First-principles data

[r2SCAN] BaGa2O(BO3)2 (R32), (10-14) face, terminated by O over Ga, O and O: outward displacement of the outermost O atoms relative to the slab centre = -0.28 Å
[r2SCAN] Ca2Zr3O8 (C2/m), (100) surface, ending in Ca over 2 O: outward displacement of the outermost Ca atoms relative to the slab centre = -0.44 Å
[r2SCAN] YSc5In6 (Immm), (011) face, terminated by half a plane of Y over In: outward displacement of the outermost Y atoms relative to the slab centre = 0.00 Å
[r2SCAN+rVV10] ordered In0.5Al0.5Sb (P-4m2), (112) face, terminated by InAlSb2 over InAlSb2: outward displacement of the outermost Sb atoms relative to the slab centre = 0.29 Å, outward displacement of the outermost Al atoms relative to the slab centre = -0.57 Å, outward displacement of the outermost In atoms relative to the slab centre = -0.49 Å
[r2SCAN+U] LuVO3 (Pnma), (100) surface, ending in 2 O over Lu: outward displacement of the outermost O atoms relative to the slab centre = -0.20 Å
[r2SCAN] Nb4CoSi (P4/mcc), (101) face, terminated by 2 Nb over CoSi: outward displacement of the outermost Nb atoms relative to the slab centre = -0.19 Å
[r2SCAN] MnFe2B4 (Immm), (112) face, terminated by B over FeB: outward displacement of the outermost B atoms relative to the slab centre = -0.06 Å
[r2SCAN] PrCoGa (Pnma), (001) face, terminated by Pr over Ga: outward displacement of the outermost Pr atoms relative to the slab centre = -0.25 Å
[r2SCAN] Lu2In (P63/mmc), (0001) face, terminated by half a plane of Lu over LuIn: outward displacement of the outermost Lu atoms relative to the slab centre = -0.18 Å
[r2SCAN] Pt5AgSi (P4/mmm), (100) face, terminated by half a plane of Pt2Ag over Pt3Si: outward displacement of the outermost Pt atoms relative to the slab centre = -0.23 Å, outward displacement of the outermost Ag atoms relative to the slab centre = -0.08 Å
[r2SCAN] CoGa2Al (Cmcm), (010) face, terminated by Al over 2 Ga: outward displacement of the outermost Al atoms relative to the slab centre = -0.29 Å
[r2SCAN] CaHfSiO5 (C2/c), (100) surface, ending in O over O and CaHfSiO: outward displacement of the outermost O atoms relative to the slab centre = -0.09 Å
[r2SCAN] La2O2(SO4) (C2/c), (001) face, terminated by La over O: outward displacement of the outermost La atoms relative to the slab centre = -0.25 Å
[r2SCAN+U] MnTaO4 (P2/c), (010) face, terminated by 2 O over Mn: outward displacement of the outermost O atoms relative to the slab centre = -0.02 Å
[r2SCAN] zinc-blende CdO, (110) face, terminated by CdO over CdO: outward displacement of the outermost Cd atoms relative to the slab centre = -0.23 Å, outward displacement of the outermost O atoms relative to the slab centre = 0.01 Å
[r2SCAN+rVV10] CrNbSe5 (P21/m), (001) face, terminated by half a plane of Se over NbSe: outward displacement of the outermost Se atoms relative to the slab centre = -0.11 Å
[r2SCAN] NaPTeO5 (P-1), (10-1) face, terminated by Na over O: outward displacement of the outermost Na atoms relative to the slab centre = -0.31 Å
[r2SCAN+rVV10] MoTe2 (P-6m2), (0001) face, terminated by Te over Mo, Te, Te, Mo, Te and Te: outward displacement of the outermost Te atoms relative to the slab centre = 0.01 Å
[r2SCAN] BaZn(CN2)2 (Pbca), (001) face, terminated by N over C: outward displacement of the outermost N atoms relative to the slab centre = -0.34 Å
[r2SCAN+rVV10] La5Al4Br4 (I4/mcm), (001) surface, ending in half a plane of Br over Br: outward displacement of the outermost Br atoms relative to the slab centre = -0.25 Å
[r2SCAN] LiSr2ReN4 (P21/m), (10-1) face, terminated by Li over Sr: outward displacement of the outermost Li atoms relative to the slab centre = -0.29 Å
[r2SCAN] Li8SiO6 (P63cm), (11-20) face, terminated by O over 3 Li (out of Li3O) and Li2O2: outward displacement of the outermost O atoms relative to the slab centre = -0.01 Å
[r2SCAN] ZrTi2C2 (R-3m), (10-11) face, terminated by half a plane of Zr over Ti: outward displacement of the outermost Zr atoms relative to the slab centre = -0.13 Å
[r2SCAN] Nb4RhPt3 (C2/m), (112) surface, ending in Nb4RhPt3 over Nb4RhPt3: outward displacement of the outermost Nb atoms relative to the slab centre = -0.06 Å, outward displacement of the outermost Pt atoms relative to the slab centre = -0.03 Å, outward displacement of the outermost Rh atoms relative to the slab centre = -0.09 Å
[r2SCAN] Li2PtSb (F-43m), (110) face, terminated by Li2PtSb over Li2PtSb: outward displacement of the outermost Pt atoms relative to the slab centre = -0.36 Å, outward displacement of the outermost Sb atoms relative to the slab centre = 0.22 Å
[r2SCAN] SrAuAl4Ge2 (R-3m), (10-11) surface, ending in half a plane of Sr over Al: outward displacement of the outermost Sr atoms relative to the slab centre = -0.01 Å
[r2SCAN] TiNbSbO6 (P-1), (01-1) face, terminated by O (out of NbO) over O, O, Nb (out of NbO) and Sb: outward displacement of the outermost O atoms relative to the slab centre = 0.02 Å
[r2SCAN] Ba3Lu2O6 (I4/mmm), (001) face, terminated by O over Ba: outward displacement of the outermost O atoms relative to the slab centre = -0.04 Å
[r2SCAN] UFe8Al4 (I4/mmm), (110) face, terminated by half a plane of Fe over 2 Al: outward displacement of the outermost Fe atoms relative to the slab centre = -1.16 Å
[r2SCAN] LaIr5 (P6/mmm), (0001) face, terminated by half a plane of LaIr2 over 3 Ir: outward displacement of the outermost La atoms relative to the slab centre = -0.45 Å, outward displacement of the outermost Ir atoms relative to the slab centre = -0.07 Å
[r2SCAN+rVV10] chalcopyrite MgGeSb2, (110) face, terminated by Sb over MgGe: outward displacement of the outermost Sb atoms relative to the slab centre = 0.41 Å
[r2SCAN] Zn2Ge3O8 (P4332), (100) face, terminated by half a plane of Zn over Ge3O8, 2 Zn, Ge3O8, 2 Zn, Ge3O8, 2 Zn and Ge3O8: outward displacement of the outermost Zn atoms relative to the slab centre = -0.66 Å